DFT results

1. amorphous HfO₂ with 6.7 OH/nm², reaction [C4H9S]* + GaMe3 → Me* + [C4H9S]GaMe2 (GaMe3 = trimethylgallium) at a full inhibitor layer of butanethiol (bound by BuSH + OH* → C4H9S* + H2O; 3.3 per nm²), less one molecule per cell,, supercell area of 1.19 nm²: rev-vdW-DF2//r2SCAN+rVV10 (remark: not checked against measurements; one patch of a glass that a learned potential made) ΔE_rxn (separated reactants → separated products) 1.68 eV
2. bare TiN(100), reaction [C3H3N2]* + Ru(tmm)(CO)3 → [C3H3N2]Ru(tmm)(CO)2* + CO (Ru(tmm)(CO)3 = tricarbonyl(trimethylenemethane)ruthenium) at a full inhibitor layer of imidazole (bound by imidazole → C3H3N2* + ½ H2; 3.9 per nm²), 1.78 nm² cell: optB88-vdW//r2SCAN+rVV10 (remark: not checked against measurements; other bonds change too) adsorbed-product state energy with respect to the isolated reactants -0.09 eV, ΔE_rxn (separated reactants → separated products) -0.05 eV
3. amorphous SiO₂ with 4.1 OH per nm², functionalized through O-H* + Ru(cymene)(chd) → O-Ru(cymene)(chd·H)*, chd = cyclohexadiene, reaction Ru(cymene)(chd·H)* + H2 → RuH(cymene)* + chd·H2, supercell area of 1.45 nm²: HSE06-D3(BJ)//r2SCAN+rVV10 (remark: not checked against measurements; a structure isn't fully relaxed; one patch of a glass that a learned potential made; the precursor's own reaction is doubtful; the slab has a lower form) adsorbed-product state energy with respect to the isolated reactants 0.83 eV, ΔE_rxn (separated reactants → separated products) 0.82 eV, byproduct desorption energy, E_des -0.01 eV